Compound & Case & Method & Mean Bi-Te bond length [Å] & Mean Bi-C bond length [Å] & Shortest intermolecular C-H contact [Å] & Shortest intermolecular H-H contact [Å] & Shortest intermolecular Te-C contact [Å] & Shortest intermolecular Bi-Te contact [Å] \\
\hline
solid Bi2(Et)4Te & molecular solid, space group P43212, 4 formula units in the primitive cell & rev-vdW-DF2 & 3.051 & 2.308 & 2.81 & 2.35 & 3.81 & 3.32 \\